Q: What does HISS give for the Al (0001) surface [R3̄m] (14.0 Å film)?
A: The electron work function is 4.10 eV.
In the lab, Al (α-Al, fcc, Fm-3m) shows a work function of 4.28 eV.

Q: What does r2SCAN+D3(BJ)-ATM give for the Al₆Ag (112̄0) surface [R3̄m] (5.7 Å film)?
A: The electron work function is 4.23 eV.

Task: estimate the GGA-PBEsol result for the Ni₂ScGe₂ (100) surface [I4/mmm] (5.8 Å film).
Answer: electron work function 4.36 eV

Q: What does HSE give for the Ni₂FeNb (100) surface [I4/mmm] (9.0 Å film) (remark: doubtful)?
A: The electron work function is 4.20 eV.

Task: estimate the r²SCAN result for the Rh₂UGe₂ (100) surface [P4/nmm] (4.1 Å film) (remark: not the ground state; doubtful).
Answer: electron work function 3.74 eV

Task: estimate the HSE result for the (100) surface of Ru2CoAl3 [P4/nmm] (6.2 Å film) (remark: doubtful).
Answer: electron work function 4.86 eV

Q: What does PBEsol+D3(BJ)-ATM give for a slab cut parallel to the (100) plane of AlZr₂Si₂ (about 8 Å thick (on the ordered crystal's own axes))?
A: The electron work function is 4.25 eV.

Q: What does TM give for the NiB (110) surface [I4₁/amd] (6.2 Å film)?
A: The electron work function is 5.37 eV.